Hf2TeS6 (C2/m) by r²SCAN+rVV10 => phonon contribution to the Helmholtz free energy (T = 50 K) 36 meV/atom, phonon contribution to the Helmholtz free energy (T = 100 K) 32 meV/atom, phonon contribution to the Helmholtz free energy (T = 200 K) 14 meV/atom, phonon contribution to the Helmholtz free energy (T = 298 K) -14 meV/atom, phonon contribution to the Helmholtz free energy (T = 600 K) -142 meV/atom, phonon contribution to the Helmholtz free energy (T = 1000 K) -371 meV/atom
Tl3ThF7 (#63) by DFT (r2SCAN) => phonon contribution to the Helmholtz free energy (T = 50 K) 29 meV/atom, phonon contribution to the Helmholtz free energy (T = 100 K) 23 meV/atom, phonon contribution to the Helmholtz free energy (T = 200 K) -2 meV/atom, phonon contribution to the Helmholtz free energy (T = 298 K) -37 meV/atom, phonon contribution to the Helmholtz free energy (T = 600 K) -187 meV/atom, phonon contribution to the Helmholtz free energy (T = 1000 K) -445 meV/atom
Ce2N2Se (#164) by DFT (r2SCAN) => phonon contribution to the Helmholtz free energy (T = 50 K) 45 meV/atom, phonon contribution to the Helmholtz free energy (T = 100 K) 42 meV/atom, phonon contribution to the Helmholtz free energy (T = 200 K) 28 meV/atom, phonon contribution to the Helmholtz free energy (T = 298 K) 4 meV/atom, phonon contribution to the Helmholtz free energy (T = 600 K) -109 meV/atom, phonon contribution to the Helmholtz free energy (T = 1000 K) -317 meV/atom
TaRuP (#62) by DFT (r2SCAN) => phonon contribution to the Helmholtz free energy (T = 50 K) 42 meV/atom, phonon contribution to the Helmholtz free energy (T = 100 K) 39 meV/atom, phonon contribution to the Helmholtz free energy (T = 200 K) 24 meV/atom, phonon contribution to the Helmholtz free energy (T = 298 K) 0.0 meV/atom, phonon contribution to the Helmholtz free energy (T = 600 K) -115 meV/atom, phonon contribution to the Helmholtz free energy (T = 1000 K) -326 meV/atom
Na2PtC2 (#164) by DFT (r2SCAN) => phonon contribution to the Helmholtz free energy (T = 50 K) 63 meV/atom, phonon contribution to the Helmholtz free energy (T = 100 K) 60 meV/atom, phonon contribution to the Helmholtz free energy (T = 200 K) 43 meV/atom, phonon contribution to the Helmholtz free energy (T = 298 K) 18 meV/atom, phonon contribution to the Helmholtz free energy (T = 600 K) -98 meV/atom, phonon contribution to the Helmholtz free energy (T = 1000 K) -306 meV/atom
Co(VO)2(PO4)2 (#14) by r²SCAN+U => phonon contribution to the Helmholtz free energy (T = 50 K) 90 meV/atom, phonon contribution to the Helmholtz free energy (T = 100 K) 89 meV/atom, phonon contribution to the Helmholtz free energy (T = 200 K) 82 meV/atom, phonon contribution to the Helmholtz free energy (T = 298 K) 70 meV/atom, phonon contribution to the Helmholtz free energy (T = 600 K) -1 meV/atom, phonon contribution to the Helmholtz free energy (T = 1000 K) -146 meV/atom
ZrRhP (Pnma) by DFT (r2SCAN) => phonon contribution to the Helmholtz free energy (T = 50 K) 40 meV/atom, phonon contribution to the Helmholtz free energy (T = 100 K) 38 meV/atom, phonon contribution to the Helmholtz free energy (T = 200 K) 25 meV/atom, phonon contribution to the Helmholtz free energy (T = 298 K) 1 meV/atom, phonon contribution to the Helmholtz free energy (T = 600 K) -113 meV/atom, phonon contribution to the Helmholtz free energy (T = 1000 K) -322 meV/atom
Na3SbO4 (P2/c) by DFT (r2SCAN) => phonon contribution to the Helmholtz free energy (T = 50 K) 60 meV/atom, phonon contribution to the Helmholtz free energy (T = 100 K) 59 meV/atom, phonon contribution to the Helmholtz free energy (T = 200 K) 50 meV/atom, phonon contribution to the Helmholtz free energy (T = 298 K) 32 meV/atom, phonon contribution to the Helmholtz free energy (T = 600 K) -57 meV/atom, phonon contribution to the Helmholtz free energy (T = 1000 K) -233 meV/atom
InAlO3 (#194) by DFT (r2SCAN) => phonon contribution to the Helmholtz free energy (T = 50 K) 76 meV/atom, phonon contribution to the Helmholtz free energy (T = 100 K) 75 meV/atom, phonon contribution to the Helmholtz free energy (T = 200 K) 68 meV/atom, phonon contribution to the Helmholtz free energy (T = 298 K) 56 meV/atom, phonon contribution to the Helmholtz free energy (T = 600 K) -17 meV/atom, phonon contribution to the Helmholtz free energy (T = 1000 K) -169 meV/atom
trilayer nickelate La4Ni3O8 by r²SCAN+U => phonon contribution to the Helmholtz free energy (T = 50 K) 49 meV/atom, phonon contribution to the Helmholtz free energy (T = 100 K) 47 meV/atom, phonon contribution to the Helmholtz free energy (T = 200 K) 34 meV/atom, phonon contribution to the Helmholtz free energy (T = 298 K) 13 meV/atom, phonon contribution to the Helmholtz free energy (T = 600 K) -93 meV/atom, phonon contribution to the Helmholtz free energy (T = 1000 K) -290 meV/atom
YCu2InO4 (P-3m1) by DFT (r2SCAN) => phonon contribution to the Helmholtz free energy (T = 50 K) 56 meV/atom, phonon contribution to the Helmholtz free energy (T = 100 K) 54 meV/atom, phonon contribution to the Helmholtz free energy (T = 200 K) 41 meV/atom, phonon contribution to the Helmholtz free energy (T = 298 K) 20 meV/atom, phonon contribution to the Helmholtz free energy (T = 600 K) -83 meV/atom, phonon contribution to the Helmholtz free energy (T = 1000 K) -275 meV/atom
BiPdSbO6 (P-31c) by DFT (r2SCAN) => phonon contribution to the Helmholtz free energy (T = 50 K) 67 meV/atom, phonon contribution to the Helmholtz free energy (T = 100 K) 65 meV/atom, phonon contribution to the Helmholtz free energy (T = 200 K) 55 meV/atom, phonon contribution to the Helmholtz free energy (T = 298 K) 38 meV/atom, phonon contribution to the Helmholtz free energy (T = 600 K) -51 meV/atom, phonon contribution to the Helmholtz free energy (T = 1000 K) -223 meV/atom
LaMnO4 (#14) by r²SCAN+U => phonon contribution to the Helmholtz free energy (T = 50 K) 66 meV/atom, phonon contribution to the Helmholtz free energy (T = 100 K) 64 meV/atom, phonon contribution to the Helmholtz free energy (T = 200 K) 52 meV/atom, phonon contribution to the Helmholtz free energy (T = 298 K) 33 meV/atom, phonon contribution to the Helmholtz free energy (T = 600 K) -62 meV/atom, phonon contribution to the Helmholtz free energy (T = 1000 K) -242 meV/atom
BiCu2O4 (#88) by DFT (r2SCAN) => phonon contribution to the Helmholtz free energy (T = 50 K) 58 meV/atom, phonon contribution to the Helmholtz free energy (T = 100 K) 56 meV/atom, phonon contribution to the Helmholtz free energy (T = 200 K) 44 meV/atom, phonon contribution to the Helmholtz free energy (T = 298 K) 25 meV/atom, phonon contribution to the Helmholtz free energy (T = 600 K) -72 meV/atom, phonon contribution to the Helmholtz free energy (T = 1000 K) -258 meV/atom
MgSeO4 (Cmce) by DFT (r2SCAN) => phonon contribution to the Helmholtz free energy (T = 50 K) 76 meV/atom, phonon contribution to the Helmholtz free energy (T = 100 K) 74 meV/atom, phonon contribution to the Helmholtz free energy (T = 200 K) 65 meV/atom, phonon contribution to the Helmholtz free energy (T = 298 K) 49 meV/atom, phonon contribution to the Helmholtz free energy (T = 600 K) -34 meV/atom, phonon contribution to the Helmholtz free energy (T = 1000 K) -198 meV/atom
α-MnTe2O5 by r²SCAN+U => phonon contribution to the Helmholtz free energy (T = 50 K) 60 meV/atom, phonon contribution to the Helmholtz free energy (T = 100 K) 58 meV/atom, phonon contribution to the Helmholtz free energy (T = 200 K) 45 meV/atom, phonon contribution to the Helmholtz free energy (T = 298 K) 25 meV/atom, phonon contribution to the Helmholtz free energy (T = 600 K) -75 meV/atom, phonon contribution to the Helmholtz free energy (T = 1000 K) -263 meV/atom